Q: What does PBE+D4 give for the (1 1 0) face of B1 barium monoselenide (18.9 Å thick layer)?
A: The ionization potential is 3.90 eV.
When BaSe (cubic, Fm-3m) is measured, the ionisation energy is 4.7 eV (298 K, photoelectric threshold).

Task: estimate the HSE06 result for the (11-20) face of rhombohedral aluminum(III) oxide (R3m, no. 160) (6.0 Å thick layer).
Answer: ionization potential 7.73 eV

Q: What does LDA give for the (10-10) face of hexagonal cadmium monosulfide (P63/mmc, no. 194) (9.9 Å thick layer)?
A: The ionization potential is 5.88 eV.
In experiments on CdS (P63mc), the ionisation energy is 7.21 eV.

Task: estimate the PBEsol+D3(BJ) result for the (11-20) face of trigonal ordered Ga0.5Al0.5N (P3m1, no. 156) (9.5 Å thick layer).
Answer: ionization potential 5.89 eV

Q: What does optB86b-vdW give for the (0 0 1) face of BC8 elemental silicon (H-passivated thin film, t = 6.7 Å)?
A: The ionization potential is 4.55 eV.

Task: estimate the PBEsol result for the (1 0 0) face of tetragonal SrCa2F6 (I4/mmm, no. 139) (7.8 Å thick layer).
Answer: ionization potential 6.74 eV

Q: What does LAK give for an ultrathin sheet of moly disulfide?
A: The ionization potential is 6.16 eV.

Task: estimate the revPBE result for the (1 1 0) face of orthorhombic ordered HgS0.5Se0.5 (Pmc21, no. 26) (11.0 Å thick layer).
Answer: ionization potential 5.27 eV

Q: What does LDA give for an ultrathin sheet of rhombohedral ordered In0.5Ga0.5S0.5Se0.5 (R3m, no. 160) (number of layers: 1) (remark: doubtful)?
A: The ionization potential is 5.94 eV.

Task: estimate the PBE result for an ultrathin sheet of TiSeS.
Answer: ionization potential 6.05 eV

Task: estimate the HSEsol result for the (1 0 0) face of orthorhombic ordered AlP0.5As0.5 (Pmn21, no. 31) (9.9 Å thick layer).
Answer: ionization potential 6.04 eV

Task: estimate the LDA result for the (100) surface of GeSiO4 (Pmn21) (8.3 Å film).
Answer: ionization potential 7.10 eV

Q: What does HSE06@PBE give for an ultrathin sheet of monoclinic ordered InTe0.5Se0.5 (Cm, no. 8) (2L) (remark: doubtful)?
A: The ionization potential is 5.72 eV.

Task: estimate the HSE06@PBE result for a sheet of BiSbSeTe2 (R3m) (2 layers) (remark: doubtful).
Answer: ionization potential 4.79 eV

Task: estimate the HSE06 result for an ultrathin sheet of ordered Sn0.5Ge0.5C.
Answer: ionization potential 5.08 eV

Task: estimate the rev-vdW-DF2 result for an ultrathin sheet of monoclinic ordered Sb2Se1.5Te1.5 (Cm, no. 8) (2L) (remark: doubtful).
Answer: ionization potential 5.26 eV